First-principles data

| Crystal | Symmetry | System | Theory | Remark | Work function [eV] |
|---|---|---|---|---|---|
| HfTa4C5 | C2/m | (100) surface, 18.2 Å film | PBEsol | - | 4.5 |
| TaC | - | (110) film, about 9 Å thick | PBE | - | 4.0 |
| Rb3Bi | - | (0001) film, about 12 Å thick, with Na for the outermost Rb | LDA | doubtful | 3.3 |
| Nb2GeSe | Imm2 | (100) surface, 5.2 Å film | PBE | - | 4.2 |
| (11-20) hexagonal MoP surface | - | 6.4 Å film | PBEsol | - | 4.6 |
| (001) Hf3C2N surface | Immm | 9.7 Å film | PBEsol | - | 3.9 |
| PdTe2 | - | film with its surfaces parallel to the (10-10) planes, about 10 Å thick, with Se for the outermost Te | LDA | - | 5.5 |
| (010) ZrTiN2 surface | Pmmn | 8.8 Å film | RPBE | - | 2.2 |
| (110) HfZr2N3 surface | I4/mmm | 6.9 Å film | LDA | - | 2.5 |
| (10-10) alpha-NiS surface | - | 8.8 Å film | vdW-DF-C09 | - | 5.3 |
| (111) alpha-Sn surface | Fd-3m | 15.1 Å film, hydrogen-capped | PBEsol | - | 4.5 |
| NbWS3Se | - | Cl on the Se site (ClSe) in a sheet, 25% Cl | PBEsol | doubtful | 5.8 |
| (110) CoNiSi surface | F-43m | 9.5 Å film | PBE | - | 4.7 |
| LiSn2As2 | - | (11-20) film, about 8 Å thick, with Ga for the outermost Sn | PBEsol | - | 4.5 |
| (11-20) NiAs-type NiSb surface | - | 3.9 Å film | PBEsol | - | 4.3 |
| (10-10) KSnAs surface | P6_3mc | 10.7 Å film | r2SCAN | - | 3.1 |